Calculations on a Zn atom (bonded to 5 O; 3.36 Å from the defect) at interstitial H (charge -1; as H on metal; nearest metals Zn at 1.7 Å, In at 1.9 Å, Zn at 2.6 Å, Zn at 3.4 Å and Ga at 3.4 Å) in amorphous InGaZnO4 with HSE06 on r²SCAN geometries (remark: such values missed their lab check; a learned potential made the glass; usually not the lowest form at this charge) yield a ⁶⁷Zn quadrupolar coupling constant C_Q of 5.2 MHz.